crystal  space group  system  method  ionization potential (IP) [eV]
magnesium nitride chloride  R-3m  (0001) surface plane  r2SCAN  5.8
Ba2InSb2F  P42/mcm  (100) surface  r2SCAN+rVV10  3.8